According to r²SCAN+rVV10, MgBe2Te3 (Cc) has a modulus of rigidity of 27 GPa and a modulus of elasticity of 69 GPa.

According to a fit to the RPA's screening (on r²SCAN's bands), YScO$_{2}$(O$_{2}$) (#8) has a screening parameter of 1.47 Å⁻¹.

According to r2SCAN, SrCaCuGe3 (Fmmm) has a crystal density of 4.99 g/cm3, a formation energy ΔE$_{cp}$ relative to the most competing phases of 1 meV/atom, a cohesive energy E$_{c}$ of 3.84 eV atom⁻¹ and a total DOS at the Fermi energy of 0.15 per eV per atom.

At the r2SCAN level, ZrTiTe$_{3}$ (#11) (remark: the magnetic order is undecided) shows a maximum on-site magnetic moment of 0.84 Bohr magnetons, a magnetic polarization J of 0.00 T, an absolute DOS spin polarization at E$_{F}$ of 0.00 % and an energy of the lowest non-ferromagnetic order relative to the ferromagnetic state of -5 meV per magnetic atom.

According to r2SCAN, Ta$_{5}$Ga$_{3}$ (#140) has an average volume per atom of 16.6 Å³ per atom.

At the r²SCAN+U level, La$_{3}$Mo$_{14}$O$_{30}$ (#1) shows a bulk elastic modulus of 126 GPa.

At the r2SCAN level, TiMoGe (Pnma) shows a formation enthalpy of -0.51 eV atom⁻¹.

At the r2SCAN level, NaScSe$_{2}$ (#166) shows an average volume per atom of 23.0 Å³ per atom.

At the PBEsol level, LaRhIn (#189) shows a crystal density of 8.79 g/cm3, a formation energy ΔE$_{cp}$ relative to the most competing phases of 12 meV/atom and a total DOS at the Fermi energy of 0.83 per eV per atom.

According to r2SCAN, Ba$_{3}$Cr$_{2}$MoO$_{9}$ (#194) has a fully quasi-harmonic mean linear thermal expansivity at T = 300 K computed with r2SCAN of 10.3 ppm/°C and a percentage of the positive CTE contribution offset by negative-Grüneisen modes at 300 K (r2SCAN) of 0.00 %.

At the r2SCAN level, SrN2 (I4/mmm) shows a calculated band-gap energy of 0.00 eV.

According to HSE06, Sr$_{2}$GdMoO$_{6}$ (#14) has a calculated band-gap energy of 1.10 eV.

At the PBEsol+DMFT at 600 K level, Zn$_{2}$VO$_{4}$ (#91) (double counting: following, bands: pbesol, kelvin: 600) shows a DMFT fractional weight of one magnetic ion species in the states at the poorer gap edge of 79 %.

At the r2SCAN level, Fe$_{2}$Co$_{3}$Al (#65) shows a total magnetic moment per atom of 1.67 μB per atom.

At the r²SCAN+rVV10 level, Ba$_{2}$ZnP$_{2}$ (#72) shows a bulk elastic modulus of 47 GPa.

According to r²SCAN+rVV10, NaZn$_{2}$GaTe$_{4}$ (#121) has a total magnetic moment per atom of 0.00 μB per atom.

At the r2SCAN level, Ag$_{3}$AsSe$_{4}$ (#31) (remark: the crystal is unstable) shows an energy released on O$_{2}$ uptake of 4.52 eV per molecule.

At the LDA level, CrB-type BaPb (Cmcm) shows a crystal density of 7.44 g/cm3, a formation energy ΔE$_{cp}$ relative to the most competing phases of -33 meV/atom and a total DOS at the Fermi energy of 0.37 per eV per atom.

According to AFQMC on cohesion (with the RPA's size correction), chalcopyrite cadmium silicon diarsenide (#122) has an E$_{coh}$ (AFQMC) of 3.12 eV atom⁻¹ and a correlation share of E$_{coh}$ of 52.6 %.

According to HSE06 with spin-orbit coupling, Ca$_{8}$Bi$_{4}$H$_{2}$O (#139) has a difference between the direct and fundamental band gaps (HSE06+SOC) of 0.18 eV and a HSE06 band gap reduction due to spin-orbit coupling of 0.47 eV.

According to HSE06, K$_{2}$TeS$_{4}$ (#12) has a calculated band-gap energy of 2.41 eV.

At the diffusion Monte Carlo on cohesion (with LDA's fixed nodes) level, forsterite (dimagnesium silicate) (#62) shows an atomisation energy per atom calculated with diffusion QMC of 5.81 eV atom⁻¹.

According to the RPA on formation and cohesion (on r²SCAN's orbitals), C15 LaOs$_{2}$ (#227) has a RPA-calculated E$_{form}$ of 0.051 eV atom⁻¹.

At the r2SCAN level, K$_{2}$Cu$_{5}$Te$_{5}$ (#63) shows a formation enthalpy of -0.44 eV atom⁻¹.